Simulation summary

crystal & space group & method & result \\
\hline
CuMg2GaS4 & I-42m & a calculation of effective masses (r²SCAN on HSE06's structure, without spin-orbit coupling) & DOS effective mass of electrons m$_{de}$ 0.25 m₀; hole density-of-states effective mass 7.13 m₀; average effective mass of holes 5.27 m₀; smallest vertical gap to the next band up among states near the conduction band edge 0.69 eV; lightest principal electron mass 0.25 m₀; effective electron mass m$_n$* in the direction of largest mass 0.28 m₀ \\
tetragonal Pb$_3$Ti$_2$O$_7$ & #139 & DFT-r2SCAN & DOS effective mass of electrons m$_{de}$ 2.51 m₀; hole density-of-states effective mass 1.56 m₀; ⟨m$_h$*⟩ (r²SCAN) 0.55 m₀; smallest vertical gap to the next band up among states near the conduction band edge 0.00 eV; lightest principal electron mass 0.50 m₀; energy separation between the CBM and the opposite-spin conduction band edge 0.00 eV \\
GdBiS3 & Pnma & r²SCAN+rVV10 & DOS effective mass of electrons m$_{de}$ 1.15 m₀; hole density-of-states effective mass 1.89 m₀; smallest vertical gap to the next band up among states near the conduction band edge 0.01 eV; lightest principal electron mass 0.55 m₀; effective electron mass m$_n$* in the direction of largest mass 1.75 m₀; energy separation between the CBM and the opposite-spin conduction band edge 0.00 eV \\
orthorhombic CsGdZnTe$_3$ & #63 & r²SCAN+rVV10 & DOS effective mass of electrons m$_{de}$ 1.87 m₀; hole density-of-states effective mass 0.90 m₀; smallest vertical gap to the next band up among states near the conduction band edge 0.05 eV; lightest principal electron mass 0.29 m₀; effective electron mass m$_n$* in the direction of largest mass 8.91 m₀; energy separation between the CBM and the opposite-spin conduction band edge 0.00 eV \\
tetragonal ZnBeO$_2$ & #122 & r²SCAN+rVV10 & DOS effective mass of electrons m$_{de}$ 0.38 m₀; hole density-of-states effective mass 2.11 m₀; smallest vertical gap to the next band up among states near the conduction band edge 2.86 eV; lightest principal electron mass 0.38 m₀; effective electron mass m$_n$* in the direction of largest mass 0.40 m₀; energy separation between the CBM and the opposite-spin conduction band edge 0.00 eV \\
tetragonal Ba$_2$MgGe$_2$O$_7$ & #113 & r²SCAN+rVV10 & DOS effective mass of electrons m$_{de}$ 0.42 m₀; hole density-of-states effective mass 16.50 m₀; smallest vertical gap to the next band up among states near the conduction band edge 1.81 eV; lightest principal electron mass 0.41 m₀; effective electron mass m$_n$* in the direction of largest mass 0.45 m₀; energy separation between the CBM and the opposite-spin conduction band edge 0.00 eV \\
wurtzite LiBr & - & r²SCAN+rVV10 & DOS effective mass of electrons m$_{de}$ 0.41 m₀; hole density-of-states effective mass 2.45 m₀; smallest vertical gap to the next band up among states near the conduction band edge 1.92 eV; lightest principal electron mass 0.41 m₀; effective electron mass m$_n$* in the direction of largest mass 0.42 m₀; energy separation between the CBM and the opposite-spin conduction band edge 0.00 eV \\
orthorhombic Mg$_2$AlAsN$_4$ & #31 & a calculation of effective masses (r²SCAN on HSE06's structure, without spin-orbit coupling) & DOS effective mass of electrons m$_{de}$ 0.31 m₀; hole density-of-states effective mass 4.41 m₀; average effective mass of holes 1.75 m₀; smallest vertical gap to the next band up among states near the conduction band edge 1.44 eV; lightest principal electron mass 0.24 m₀; effective electron mass m$_n$* in the direction of largest mass 0.37 m₀ \\
delafossite CuAlO$_2$ & #166 & r²SCAN+rVV10 & DOS effective mass of electrons m$_{de}$ 0.88 m₀; hole density-of-states effective mass 17.41 m₀; smallest vertical gap to the next band up among states near the conduction band edge 4.41 eV; lightest principal electron mass 0.40 m₀; effective electron mass m$_n$* in the direction of largest mass 1.37 m₀; energy separation between the CBM and the opposite-spin conduction band edge 0.00 eV \\
MgZn2As2 & P-3m1 & r²SCAN+rVV10 & DOS effective mass of electrons m$_{de}$ 0.70 m₀; hole density-of-states effective mass 1.40 m₀; smallest vertical gap to the next band up among states near the conduction band edge 1.20 eV; lightest principal electron mass 0.18 m₀; effective electron mass m$_n$* in the direction of largest mass 0.20 m₀; energy separation between the CBM and the opposite-spin conduction band edge 0.00 eV \\
rhombohedral MgSnO$_3$ & #161 & r²SCAN+rVV10 & DOS effective mass of electrons m$_{de}$ 0.32 m₀; hole density-of-states effective mass 9.28 m₀; smallest vertical gap to the next band up among states near the conduction band edge 3.81 eV; lightest principal electron mass 0.32 m₀; effective electron mass m$_n$* in the direction of largest mass 0.34 m₀; energy separation between the CBM and the opposite-spin conduction band edge 0.00 eV \\
β-HgB$_4$O$_7$ & - & a calculation of effective masses (r²SCAN on HSE06's structure, without spin-orbit coupling) & DOS effective mass of electrons m$_{de}$ 0.73 m₀; hole density-of-states effective mass 6.65 m₀; average effective mass of holes 3.93 m₀; smallest vertical gap to the next band up among states near the conduction band edge 0.41 eV; lightest principal electron mass 0.72 m₀; effective electron mass m$_n$* in the direction of largest mass 0.87 m₀ \\